First-principles data

methylated amorphous SiO2 (a model of SiOCH), with 2.8 Si-CH3 and 1.4 OH per nm², carrying the product of Mo(CO)6 → Mo(CO)5* + CO, reaction Mo(CO)5* + H2 → Mo(CO)4(H2)* + CO, 1.45 nm² cell by r2SCAN+rVV10 (remark: not checked against measurements; one patch of a glass that a learned potential made; the ligand could probably leave far faster unaided; the slab may have a lower form) -> E_a from the adsorbed state 1.43 eV, transition-state level, with the zero of energy at the separated reactants 1.34 eV
bare tungsten(110), reaction MoCl5 → MoCl4* + Cl* at a full inhibitor layer of octylphosphonic acid (bound by OctPO3H2 → PC8H18O3* + ½ H2; 5.4 per nm²), 1.48 nm² supercell by r2SCAN+rVV10 (remark: not checked against measurements; an inhibitor lifts off the surface, over an unknown barrier; from a constrained structure, not a true saddle; includes a rearrangement of the surface; the adsorbed precursor is ionized, so this holds only at about one per cell; the inhibitors move aside, over an unknown barrier; the top may be a constrained point on the way into the layer) -> E_a from the adsorbed state 2.19 eV
aminated monoclinic HfO2(001) with 3.8 × 10¹⁴ cm⁻² bridging NH2 and 3.8 × 10¹⁴ cm⁻² bridging OH, reaction O-H* + MoCl5 → O-MoCl4* + HCl, 1.06 nm² supercell by HSE06-D3(BJ)//r2SCAN+rVV10 (remark: r2SCAN+rVV10 missed its lab check on barriers; the adsorbed molecule has a nearly broken bond; the slab has a lower form) -> E_a from the adsorbed state 0.65 eV
bare ruthenium(0001), reaction C4H10N* → C4H9N + H* at a full inhibitor layer of butylamine (bound by BuNH2 → C4H10N* + ½ H2; 2.5 per nm²), 1.57 nm² supercell by rev-vdW-DF2//r2SCAN+rVV10 (remark: r2SCAN+rVV10 missed its lab check on layers' densities and losses) -> E_a 0.67 eV, reaction energy before product desorption -0.06 eV, reaction energy after desorption of the gaseous product 1.50 eV, desorption energy of the gaseous by-product 1.55 eV
a-Si3N4 surface bearing 4.3 NH2 groups and 4.3 NH groups per nm², reaction N-H* + Al(iBu)3 → N-Al(iBu)2* + isobutane (Al(iBu)3 = triisobutylaluminium), 2.33 nm² supercell by optB88-vdW//r2SCAN+rVV10 (remark: r2SCAN+rVV10 missed its lab check on barriers; a lower path may exist; its edge-sharing tetrahedra may be unusually reactive; one patch of a glass that a learned potential made; the slab has a lower form) -> E_a from the adsorbed state 1.22 eV, transition-state level, with the zero of energy at the separated reactants -0.90 eV
H/O/TiN(111) with a full O layer on the next-layer N sites and an H:O ratio of 1:3, H sitting on O, reaction O-H* + Hf(MeCp)2Me(OMe) → O-Hf(MeCp)2(OMe)* + CH4 (Hf(MeCp)2Me(OMe) = methoxo(methyl)bis(methylcyclopentadienyl)hafnium), 1.62 nm² supercell by rev-vdW-DF2//r2SCAN+rVV10 (remark: r2SCAN+rVV10 missed its lab check on barriers; a lower path may exist) -> E_a from the adsorbed state 0.98 eV, transition-state level, with the zero of energy at the separated reactants -0.15 eV
bare molybdenum(110), reaction Ru(acac)2(CO)2 → Ru(acac)(CO)2* + acac* (Ru(acac)2(CO)2 = bis(acetylacetonato)dicarbonylruthenium), 1.54 nm² supercell by RPBE//r2SCAN+rVV10 (remark: r2SCAN+rVV10 missed its lab check on barriers; a higher saddle may lie on the way; a lower path may exist; a structure isn't fully relaxed; an unconfirmed saddle; the adsorbed molecule has a nearly broken bond; the saddle may be that of another motion) -> E_a from the adsorbed state 0.10 eV
bare Co(0001), reaction Hf(MeCp)2Me2 → Hf(MeCp)Me2* + MeCp* (Hf(MeCp)2Me2 = dimethylbis(methylcyclopentadienyl)hafnium), 1.47 nm² cell by r2SCAN+rVV10 (remark: this method missed its lab check on barriers; from a constrained structure, not a true saddle) -> E_a from the adsorbed state 1.32 eV, transition-state level, with the zero of energy at the separated reactants -0.23 eV
Cu2O(100) with 5.6 bridging OH per nm² (a model of copper's native oxide), carrying the product of O-H* + Ru(dmpd)2 → O-Ru(dmpd)* + Hdmpd, reaction Ru(dmpd)* + H2 → RuH* + Hdmpd, 1.43 nm² supercell by r2SCAN+rVV10 (remark: not checked against measurements; a bond of the adsorbed molecule is much longer than in the gas; a spin crossing wasn't calculated; the precursor's own reaction is doubtful; the reference surface relaxed to a lower form) -> E_a from the adsorbed state 0.16 eV
clean Ge(100)-p(2×2) with buckled dimers, reaction Si3H8 → SiH(SiH3)2* + H*, 1.28 nm² supercell by rev-vdW-DF2//r2SCAN+rVV10 (remark: r2SCAN+rVV10 missed its lab check on barriers; a lower path may exist) -> E_a from the adsorbed state 0.51 eV, transition-state level, with the zero of energy at the separated reactants -0.09 eV
Si(110):H with one Si–H bond per top-layer atom, reaction Si-H* + MoCl5 → Si-Cl* + MoHCl4, 1.25 nm² supercell by rev-vdW-DF2//r2SCAN+rVV10 (remark: r2SCAN+rVV10 missed its lab check on barriers) -> E_a from the adsorbed state 0.88 eV, transition-state level, with the zero of energy at the separated reactants 0.40 eV
hydroxylated monoclinic ZrO2(-111), with 4.5 bridging OH per nm², carrying the product of O-H* + Ru(cymene)(chd) → O-Ru(cymene)(chd·H)*, reaction Ru(cymene)(chd·H)* + H2 → Ru(chd·H)(H2)* + cymene (with the co-reactant's H-H bond parted), 1.33 nm² supercell by rev-vdW-DF2//r2SCAN+rVV10 (remark: not checked against measurements; a higher saddle may lie on the way; a lower path may exist; the saddle covers only part of the step) -> E_a from the adsorbed state 0.74 eV, transition-state level, with the zero of energy at the separated reactants 0.65 eV